[DFT (r2SCAN)] HfAuSn in #186: calculated density = 13.20 g/cm³, formation energy with respect to competing phases = 139 meV per atom, cohesive energy = 4.66 eV per atom, N(E_F) = 0.29 per eV per atom
[DFT (r2SCAN)] InPS4 in #82: calculated density = 3.03 g/cm³ [measured: density = 3.177 g/cm³ (tetragonal, calculated from X-ray cell)]
[DFT (r2SCAN)] Be2Ga2Te5 in #5: calculated density = 5.30 g/cm³, cohesive energy = 3.16 eV per atom
[DFT (r2SCAN)] HfWTc2 in #225: calculated density = 14.51 g/cm³, formation energy with respect to competing phases = -48 meV per atom, cohesive energy = 7.09 eV per atom, N(E_F) = 0.26 per eV per atom
[r2SCAN+rVV10] Sr3ScSbSe3 in #123: calculated density = 4.76 g/cm³, cohesive energy = 4.60 eV per atom
[HSE06+D3] Hg2SeS in #160: calculated density = 8.01 g/cm³, formation energy with respect to competing phases = 13 meV per atom
[DFT (r2SCAN)] marcasite-type RuSb2 in Pnnm: calculated density = 8.87 g/cm³, formation energy with respect to competing phases = -139 meV per atom, cohesive energy = 4.08 eV per atom [measured: density = 9.18 g/cm³ (loellingite, 298 K)]
[r2SCAN+D4] GaTeI in Pnnm: calculated density = 5.06 g/cm³, formation energy with respect to competing phases = -29 meV per atom [measured: GaTeI (phase not stated): density = 4.75 g/cm³]
[r2SCAN+rVV10] Y2RuI2 in #164: calculated density = 5.79 g/cm³, cohesive energy = 4.55 eV per atom, N(E_F) = 0.209 per eV per atom
[DFT (r2SCAN)] ScHf2Sb in I-4: calculated density = 9.59 g/cm³, cohesive energy = 5.35 eV per atom, N(E_F) = 0.79 per eV per atom
[DFT (r2SCAN)] rhombohedral silver bismuth selenide: calculated density = 7.93 g/cm³, formation energy with respect to competing phases = -2 meV per atom, cohesive energy = 2.87 eV per atom [measured: AgBiSe2 (room-temperature phase, hexagonal, P-3m1): density = 7.94 g/cm³ (298 K, X-ray)]
[r2SCAN+rVV10] Cs4Pd3Se2Br6 in #12: calculated density = 4.76 g/cm³, formation energy with respect to competing phases = 96 meV per atom, cohesive energy = 3.25 eV per atom
[DFT (r2SCAN)] AgZn2InS4 in #121: calculated density = 4.56 g/cm³, formation energy with respect to competing phases = 18 meV per atom, cohesive energy = 3.26 eV per atom
[DFT (r2SCAN)] Cs2AgSnBr4Cl2 in #139: calculated density = 4.45 g/cm³, formation energy with respect to competing phases = 27 meV per atom, cohesive energy = 2.92 eV per atom, N(E_F) = 0.14 per eV per atom
[r2SCAN+rVV10] KBa4Nb3S12 in #4: calculated density = 3.30 g/cm³, cohesive energy = 5.04 eV per atom
[DFT (r2SCAN)] Sm3CuSnS7 in #173: calculated density = 5.34 g/cm³, formation energy with respect to competing phases = -15 meV per atom [measured: density = 5.49 g/cm³ (hexagonal, calculated from X-ray cell)]
[DFT (r2SCAN)] LiLaC in #131: calculated density = 4.55 g/cm³, formation energy with respect to competing phases = 202 meV per atom, cohesive energy = 4.36 eV per atom, N(E_F) = 0.13 per eV per atom
[DFT (r2SCAN)] Cs3Pb2F7 in #7: calculated density = 5.54 g/cm³, formation energy with respect to competing phases = 4 meV per atom, cohesive energy = 3.88 eV per atom
[DFT-LDA] Ba2As in #166: calculated density = 4.03 g/cm³, N(E_F) = 0.74 per eV per atom
[DFT-LDA] NiTl in #191: calculated density = 12.76 g/cm³, N(E_F) = 0.53 per eV per atom
[optB86b-vdW] orthorhombic indium monosulfide: calculated density = 5.18 g/cm³, formation energy with respect to competing phases = -19 meV per atom [measured: density = 5.18 g/cm³]
[r2SCAN+rVV10] PbHgSiTe4 in #82: calculated density = 6.94 g/cm³, cohesive energy = 2.83 eV per atom
[DFT (r2SCAN)] Li2Sn2O5 in C2/m: calculated density = 5.37 g/cm³, formation energy with respect to competing phases = 106 meV per atom, cohesive energy = 4.54 eV per atom
[DFT (r2SCAN)] Li3RhAl2 in #156: calculated density = 3.55 g/cm³, cohesive energy = 3.28 eV per atom, N(E_F) = 0.433 per eV per atom
[DFT (r2SCAN)] LiCaFeAs2 in #14: calculated density = 4.09 g/cm³, formation energy with respect to competing phases = -3 meV per atom, cohesive energy = 3.63 eV per atom
[DFT (r2SCAN)] PdPtBe in P4/mmm: calculated density = 13.71 g/cm³, formation energy with respect to competing phases = 33 meV per atom, cohesive energy = 5.05 eV per atom, N(E_F) = 0.42 per eV per atom
[DFT (r2SCAN)] Dy2Ni2Sn in #71: calculated density = 9.51 g/cm³, formation energy with respect to competing phases = 14 meV per atom, N(E_F) = 0.60 per eV per atom
[r2SCAN+D4] Al2ZrTe4Br2 in #164: calculated density = 4.55 g/cm³, formation energy with respect to competing phases = 10 meV per atom
[DFT (r2SCAN)] BiTiSbO6 in P-31c: calculated density = 6.71 g/cm³, formation energy with respect to competing phases = 27 meV per atom, cohesive energy = 5.04 eV per atom
[DFT (r2SCAN)] alpha-B2O3 in P3121: calculated density = 2.53 g/cm³, formation energy with respect to competing phases = -1925 meV per atom, cohesive energy = 6.72 eV per atom [measured: density = 2.56 g/cm³ (B2O3-I (hexagonal)), cohesive energy = 6.4718 eV per atom (hexagonal, 0 K)]
[r2SCAN+rVV10] BaMo3As3 in #176: calculated density = 6.86 g/cm³, formation energy with respect to competing phases = 45 meV per atom, cohesive energy = 4.76 eV per atom, N(E_F) = 0.60 per eV per atom
[r2SCAN+rVV10] ZrHg3Cd5 in #157: calculated density = 10.71 g/cm³, formation energy with respect to competing phases = 91 meV per atom, cohesive energy = 1.65 eV per atom, N(E_F) = 0.46 per eV per atom